At the rev-vdW-DF2 level, molybdenum trioxide (space group Cmcm) shows an energy difference ΔE with respect to the P21/m phase of 17.53 meV/atom.